DFT results

We ran r2SCAN+rVV10 on the Rb2WS4(100) surface [Pnma, #62] (RbS2 termination above S, a half-occupied layer of W and Rb) and found that its S surface-atom displacement along the outward normal, referenced to the slab center is -0.04 Å and its Rb surface-atom displacement along the outward normal, referenced to the slab center is 0.00 Å.
When the CuAlGeSe4(110) surface [I-4, #82] (a half-occupied layer of AlSe2 termination above Se) is calculated with r²SCAN, the Se surface-atom displacement along the outward normal, referenced to the slab center is -0.02 Å and the Al surface-atom displacement along the outward normal, referenced to the slab center is -0.72 Å.
When the Ca4GaNbO8(10-1) surface [P2_1/c, #14] (Ca termination above O) is calculated with r²SCAN, the Ca surface-atom displacement along the outward normal, referenced to the slab center is -0.33 Å.
We ran r2SCAN+rVV10 on the chalcostibite CuSbS2(001) surface (CuS termination above S) and found that its Cu surface-atom displacement along the outward normal, referenced to the slab center is -0.44 Å and its S surface-atom displacement along the outward normal, referenced to the slab center is 0.12 Å.
When the NaCl-type CsF(210) surface (CsF termination above CsF) is calculated with r²SCAN, the Cs surface-atom displacement along the outward normal, referenced to the slab center is -0.04 Å and the F surface-atom displacement along the outward normal, referenced to the slab center is -0.18 Å.
We ran r2SCAN+rVV10 on the Ba7SnBi2O2(103) surface [I4/mmm, #139] (a half-occupied layer of Sn termination above Ba) and found that its Sn surface-atom displacement along the outward normal, referenced to the slab center is -0.48 Å.
We ran r²SCAN on the high-temperature Ba3Y(BO3)3(10-11) surface (a half-occupied layer of YO2 termination above 2 O) and found that its Y surface-atom displacement along the outward normal, referenced to the slab center is -0.04 Å.
We ran r2SCAN+rVV10 on the SrGeS3(11-1) surface [C2/m, #12] (S termination above S and GeS) and found that its S surface-atom displacement along the outward normal, referenced to the slab center is 0.02 Å.
When the (0001) surface of LaPdSbO6 [P-31c] (ending in half a plane of La over 3 O) is calculated with r²SCAN, the La surface-atom displacement along the outward normal, referenced to the slab center is -0.59 Å.
We ran r2SCAN+rVV10 on the GeSiTe3(10-10) surface [P-31m, #162] (2 Te termination above Ge) and found that its Te surface-atom displacement along the outward normal, referenced to the slab center is 0.31 Å.
When the Rh3P2(111) surface [P-4m2, #115] (P termination above Rh) is calculated with r²SCAN, the P surface-atom displacement along the outward normal, referenced to the slab center is -0.13 Å.
When the Ca4GeN4(001) surface [P-1, #2] (Ca termination above CaN) is calculated with r²SCAN, the Ca surface-atom displacement along the outward normal, referenced to the slab center is -0.01 Å.
When the (10-12) surface of CaAuSb [P63/mmc] (ending in AuSb over 2 Ca) is calculated with r²SCAN, the Au surface-atom displacement along the outward normal, referenced to the slab center is -0.87 Å and the Sb surface-atom displacement along the outward normal, referenced to the slab center is 0.10 Å.
When the ScCo3B2(0001) surface [P6/mmm, #191] (a half-occupied layer of ScB2 termination above 3 Co) is calculated with r²SCAN, the Sc surface-atom displacement along the outward normal, referenced to the slab center is -0.08 Å and the B surface-atom displacement along the outward normal, referenced to the slab center is -0.28 Å.
When the LiSbF4(210) surface [P2_13, #198] (F (out of SbF2) termination above Sb, F, SbF (out of SbF2) and Li) is calculated with r²SCAN, the F surface-atom displacement along the outward normal, referenced to the slab center is -0.09 Å.
When the (10-1) surface of SnC2O4 [C2/c] (ending in O over O and C) is calculated with r2SCAN+rVV10, the O surface-atom displacement along the outward normal, referenced to the slab center is -0.04 Å.